DFT results

According to PBE, Ge13Si3 (P3m1) (remark: doubtful: it includes the strain energy of another functional's geometry) has a ΔEf of 0.03 eV per atom.

According to r²SCAN, α-Ti has a density of states N(E) averaged over approximately EF ± 0.2 eV of 0.899 states/eV per atom and an average band velocity magnitude at EF of 3.166 10⁵ m/s.